Task: estimate the RPBE ΔSCF on r2SCAN+rVV10 geometries result for a surface Mo atom (bonded to 10 Mo, and to 2 C and Ru of the adsorbate; 0.1 Å above the adsorbate-free surface's top heavy atom) beside intact adsorbed Ru(EtCp)2 on bare Mo(110) (coverage 0.89 per nm²) (remark: its lab check passed, but had no case like this; partly dissociated, with a bond stretched by over 18%).
Answer: Mo 3d5/2 binding energy (referenced to the Fermi level, calibrated to one measured line) 228.11 eV and Mo 3d5/2 core-level shift with respect to the substrate line 0.21 eV